First-principles data

When Sn$_2$OS$_3$ [No. 12] is calculated with r²SCAN+rVV10, the enthalpy of formation is -0.83 eV/atom.

We ran r2SCAN on Ga$_3$ZrO$_6$ [No. 7] and found that its net magnetic moment μ is 0.00 μB per atom.

When MgB$_{12}$H$_9$(010) surface [No. 8] is calculated with r2SCAN, the surface energy is 0.71 J/m2.

When SrMnGa$_2$O$_6$ [No. 131] is calculated with r²SCAN+U, the largest atomic magnetic moment is 2.57 μ_B, the net magnetization is 0.00 T and the E(lowest non-FM order) − E(FM) is -11 meV per magnetic atom.